rev-vdW-DF2 gives cubic ordered Ge0.0625Si0.9375F4 [P-43m] a magnetic moment of 0.0 μB/atom.